Crystal, Symmetry, Case, Functional, Remark, Result
cubic Cu3Mn, "Pm-3m, #221", dilute Cr dopant, DFT (r2SCAN), it replaces Cu; with a chemical potential of 0.0 eV for the replaced atom, solution energy E_sol (elemental solute reference) 0.00 eV
triclinic ordered Ga1.75Al0.25O3(110) surface, "P-1, #2", "terminated by Ga3AlO8 over 4 Ga, from the bulk band edges", DFT (r2SCAN), -, ionization potential (IP) 7.2 eV
wurtzstannite copper zinc silicon selenide, -, Zn on the Si site, r2SCAN with HSE06 band edges, further charges may be stable, number of unpaired electrons per defect of charge 0 0.00; number of unpaired electrons per defect of charge -1 1; number of unpaired electrons per defect of charge -2 0.00
cubic Y2O3, Ia-3, Si on Y's site next to a vacancy of Y, DFT (r2SCAN), the host may rearrange around Si_Y–v_Y(0), metastable transition level ε(0/-) measured from the VBM 1.05 eV
orthorhombic Au5V(001) surface, "Cmmm, #65", terminated by a half layer of Au over VAu2, DFT (r2SCAN), -, magnetic moment within the atomic spheres of the uppermost V atoms 2.42 μB
Ag2ZnI4, Pmn21, "(010) surface, ending in Ag2I2 over Zn", r2SCAN+rVV10, -, specific surface energy 0.2 J m-2
tetragonal BCaN3Sr2, "P4/mmm, #123", vacant Sr site, r2SCAN with HSE06 band edges, further charges may be stable, transition level ε(-/2-) measured from the VBM 0.25 eV; transition level ε(-/2-) measured down from the CBM 1.45 eV
monoclinic diindium triselenide, "Cc, #9", "Fe-on-In substitution, at (0.03, 0.26, 0.5) on Wyckoff site 4a, growth optimized to form this defect", r2SCAN+rVV10 with HSE06 band edges, -, formation energy at the VBM for charge state +2 1.33 eV; formation energy at the VBM for charge state +1 0.78 eV; formation energy at the VBM for charge state 0 0.46 eV; formation energy at the VBM for charge state -1 1.54 eV; formation energy at the VBM for charge state -2 3.85 eV
monoclinic HfO2, P21/c, Si on Hf's site, r2SCAN with HSE06 band edges, -, "ZPL for capture of a valence-band hole (initial charge state -1) 4.42 eV; d_FC (hole capture, initial charge state -1) 1.97 eV; mean phonon energy E_ph for capture of a hole by the -1 charge state 43 meV; lower bound on the HR factor for hole capture at charge -1 45.8; classical barrier for nonradiative hole capture in charge state -1 0.76 eV; emission peak energy for radiative hole capture in charge state -1 2.45 eV"
trigonal Ba2O3Sr(10-10) surface, "P-3m1, #164", terminated by BaO over SrO, DFT (r2SCAN), -, outward displacement of the outermost Ba atoms relative to the slab centre -0.07 Å; outward displacement of the outermost O atoms relative to the slab centre -0.56 Å
monoclinic P4Ti7(20-1) surface, "C2/m, #12", terminated by a half layer of Ti over P, DFT (r2SCAN), -, average surface stress (f_xx + f_yy)/2 (positive in tension) 0.4 N/m
Nb0.267Ta0.733N, "P-6m2, #187", random solid solution, DFT (r2SCAN), -, E_f -1.3 eV per atom
aluminum nitride, -, pair made of a Ca-on-Al substitution and a Li-on-Al substitution, DFT (r2SCAN), the host may rearrange around Ca_Al–Li_Al(+1), "binding energy of the complex (Ca_Al× + Li_Al• ⇌ (Ca_Al–Li_Al)•, positive = bound) 0.72 eV"
rhombohedral Te2TlTm(01-12) surface, "R-3m, #166", "terminated by Te over TlTm, from the bulk band edges", hybrid DFT (HSE06), 4f levels left out, ionization potential (IP) 4.8 eV
orthorhombic ordered TiGe0.5Si1.5, "C2221, #20", dilute P dopant, DFT (r2SCAN), it replaces Ge, solution energy referenced to the solute chemical potential at saturation 0.35 eV; misfit volume ΔV -4.1 Å³ per solute atom
orthorhombic AsNb2S10, "P21212, #18", -, r2SCAN+rVV10, -, E_exfol 13.3 meV/Å^2; exfoliation energy 47 meV/atom; depth of the monolayer valence band maximum below the vacuum level 5.31 eV; χ (monolayer) 3.86 eV